Calculated properties

[r2SCAN meta-GGA] CdLaMg (space group Cmcm, no. 63): density = 5.790 g/cm3, average nearest-neighbor distance ⟨dNN⟩ = 2.993 Å, lattice parameter a = 4.487 Å, b lattice parameter = 14.47 Å, c lattice constant = 4.870 Å, average bond length from La to its 14 closest atoms = 3.564 Å
[GGA-PBEsol] α-CTa₂(112̄0) slab (space group P3̄m1, no. 164), 7.7 Å film: calculated energy gap = 0.00 eV [observed: bulk CTa2 (P-3m1): band gap = 0 eV (a metal, no gap)]
[HSE06 hybrid DFT] A15 Nb₃Si, point defect Cr_Si, 1 in 8: substitutional energy = 2.76 eV
[r2SCAN meta-GGA] ordered BeGe₀.₅Si₀.₅As₁.₅P₀.₅ (space group P1, no. 1): density = 4.140 g/cm3, average nearest-neighbor distance ⟨dNN⟩ = 2.239 Å, lattice parameter a = 5.312 Å, b lattice parameter = 5.319 Å, c lattice constant = 6.504 Å, average bond length from P to its 4 closest atoms = 2.244 Å
[r2SCAN meta-GGA] Sc3Se (space group I-4), (100) surface, 11.0 Å film: WF = 2.90 eV
[PBEsol+DMFT] RbKNaCuF6 (space group F-43m): maximum long-time d-shell magnetic moment in the paramagnetic phase = 1.799 μB, highest instantaneous on-site magnetic moment of the d electrons = 1.845 μB
[r2SCAN meta-GGA] ordered Hf₀.₂₅Zr₀.₂₅Ti₀.₅N (space group P4mm, no. 99): formation energy = -1.89 eV/atom
[r2SCAN meta-GGA] Cu₆InSn(112̄0) slab (space group P6̄m2, no. 187), 10.9 Å film: average nearest-neighbor distance ⟨dNN⟩ = 2.516 Å, film thickness measured between the outermost atomic centers = 9.988 Å, shortest interatomic distance d_min = 2.410 Å